First-principles data

Ba2Pt4Bi3Sb (P-4m2) / r2SCAN+rVV10 / Bader volume averaged over Ba sites 26.2 Å^3 / Bader volume averaged over Pt sites 26.1 Å^3 / Bader volume averaged over Bi sites 24.9 Å^3 / Bader volume averaged over Sb sites 24.4 Å^3
Ag4CdGe2S7 (Cc) / r2SCAN+SOC / r2SCAN-calculated gap including spin-orbit effects 1.13 eV
Hf₅MnZn₄ (P4/mmm, #123) / r2SCAN / net magnetization 0.00 μB per atom
Sr₂MgIr₃Sn₄ (P4̄m2, #115) / r2SCAN / real part of the dielectric function at 633 nm -4.4 / ε″(633 nm) 11
Ca₂Mn₁₂As₇ (P6̄, #174) / r2SCAN / Mn 3d orbital occupancy per atom 5.7 / EF-referenced center of mass of the occupied Mn 3d partial DOS -3.07 eV / As 4s orbital occupancy per atom 1.7 / EF-referenced center of mass of the occupied As 4s partial DOS -12.23 eV / As 4p orbital occupancy per atom 4.4 / EF-referenced center of mass of the occupied As 4p partial DOS -4.27 eV
Zn2Fe3RhO8 (R-3m) / r2SCAN+U / Zn 3d orbital occupancy per atom 9.9 / Zn 3d-band center vs. VBM (occupied states) -5.37 eV / Fe 3d orbital occupancy per atom 5.6 / Fe 3d-band center vs. VBM (occupied states) -6.46 eV / Rh 4d orbital occupancy per atom 7.3 / Rh 4d-band center vs. VBM (occupied states) -2.12 eV
CuSnSbSe₃ (P2₁/m, #11) / r2SCAN+rVV10 / ΔEf -0.26 eV atom⁻¹
YAuS₂ (Pnma, #62) / r2SCAN / c-axis electron effective mass 0.75 m0 / me* along b 0.78 m0 / me* along a 1.2 m0